First-principles data

According to harmonic transition-state theory on r2SCAN+rVV10//rev-vdW-DF2, the CH3CH(CH3)NC(CH2)NC(CH3)CH3* → CH3CH(CH3)NC(CH2)NC(CH2)CH3* + H* step on the (001) face of Al/Cu-terminated η2-CuAl, indexed with b < c < a (remark: the same calculation in rev-vdW-DF2 missed its lab check on barriers; the barrier may be far too high, as the path may not begin at the reactant's lowest pose) has a log₁₀ of the forward rate constant kf (s⁻¹) at 200 °C of 5.1, a log₁₀ of the forward rate constant kf (s⁻¹) at 300 °C of 6.5, a log₁₀ of the forward rate constant kf (s⁻¹) at 400 °C of 7.5 and a log10(k_rev/s⁻¹) at 300 °C, per site at unit coverages of 2.4.

At the harmonic transition-state theory on RPBE//rev-vdW-DF2 level, the reaction RuCl4* + AlCl2* → AlCl3* + RuCl3* on Al/Ru-terminated RuAl(110) (remark: close to its periodic image, so may depend on the cell's size; the saddle is only one stage's, and another may be higher; DFT didn't follow the whole path) shows a 200 °C forward rate constant per site at unit coverages, log10(k/s⁻¹) of 3.1, a 300 °C forward rate constant per site at unit coverages, log10(k/s⁻¹) of 4.9, a 400 °C forward rate constant per site at unit coverages, log10(k/s⁻¹) of 6.2 and a log10(k_rev/s⁻¹) at 300 °C, per site at unit coverages of 8.0.

At the harmonic transition-state theory on optB88-vdW//rev-vdW-DF2 level, the reaction SiH(CH3)3* → Si(CH3)3* + H* on Ru(0001) precovered with 9.8 O per nm² (1.02 nm² cell) (remark: the same calculation in rev-vdW-DF2 missed its lab check on clean surfaces' barriers; may be too fast, as any rise to the separated fragments isn't counted) shows a log₁₀ of the forward rate constant kf (s⁻¹) at 200 °C of 8.4, a log₁₀ of the forward rate constant kf (s⁻¹) at 300 °C of 9.0 and a log₁₀ of the forward rate constant kf (s⁻¹) at 400 °C of 9.5.

According to harmonic transition-state theory on rev-vdW-DF2, the reaction Al(Cp)* → Al* + (Cp)* on Al-terminated NiAl(100) (remark: this method missed its lab check on barriers; an adsorbate's ring lies on the surface, and has nearly left its metal; the barrier may be far too high, as the path may not begin at the reactant's lowest pose) has a log₁₀ of the forward rate constant kf (s⁻¹) at 200 °C of 6.9, a log₁₀ of the forward rate constant kf (s⁻¹) at 300 °C of 8.0 and a log₁₀ of the forward rate constant kf (s⁻¹) at 400 °C of 8.9.

At the harmonic transition-state theory on rev-vdW-DF2 level, the reaction Ir(MeCp)(chd)* → Ir(cyclo[C(CH2)CHCHCHCH])(chd)* + H* on Ir(100) (chd: 1,3-cyclohexadiene) (remark: this method missed its lab check on barriers; an adsorbate's ring lies on the surface, and has nearly left its metal) shows a log₁₀ of the forward rate constant kf (s⁻¹) at 200 °C of 5.8, a log₁₀ of the forward rate constant kf (s⁻¹) at 300 °C of 7.0, a log₁₀ of the forward rate constant kf (s⁻¹) at 400 °C of 7.9 and a log10(k_rev/s⁻¹) at 300 °C, per site at unit coverages of -6.6.

At the harmonic transition-state theory on optB88-vdW//rev-vdW-DF2 level, the reaction AlH2(MeCp)* → AlH(MeCp)* + H* on Al-terminated D023-ZrAl3(110) (remark: the same calculation in rev-vdW-DF2 missed its lab check on barriers) shows a log₁₀ of the forward rate constant kf (s⁻¹) at 200 °C of 9.4, a log₁₀ of the forward rate constant kf (s⁻¹) at 300 °C of 10.2, a log₁₀ of the forward rate constant kf (s⁻¹) at 400 °C of 10.7, a log10(k_rev/s⁻¹) at 300 °C, per site at unit coverages of 11.7 and a log₁₀ of the surface reaction probability per collision from the gas phase at 300 °C of 0.0.

At the harmonic transition-state theory on optB88-vdW//rev-vdW-DF2 level, scission of surface-bound Pt(CH2)(CH3)(CO)2 into surface-bound Pt(CH3)(CO)2 and CH2 on Pt(111) (remark: the same calculation in rev-vdW-DF2 missed its lab check on barriers; a bond is so stretched that an adsorbate may be little more than its pieces; a ligand is bound by another atom than usual; the barrier may be far too high, as the path may not begin at the reactant's lowest pose) shows a log₁₀ of the forward rate constant kf (s⁻¹) at 200 °C of 7.0, a log₁₀ of the forward rate constant kf (s⁻¹) at 300 °C of 8.2 and a log₁₀ of the forward rate constant kf (s⁻¹) at 400 °C of 9.0.

At the harmonic transition-state theory on r2SCAN+rVV10//rev-vdW-DF2 level, adsorbed CHCNH → adsorbed CHCN + adsorbed H on θ-CuAl2(101) with Al/Cu termination (remark: the same calculation in rev-vdW-DF2 missed its lab check on barriers) shows a log₁₀ of the forward rate constant kf (s⁻¹) at 200 °C of 2.2, a log₁₀ of the forward rate constant kf (s⁻¹) at 300 °C of 4.3, a log₁₀ of the forward rate constant kf (s⁻¹) at 400 °C of 5.8 and a log10(k_rev/s⁻¹) at 300 °C, per site at unit coverages of 0.4.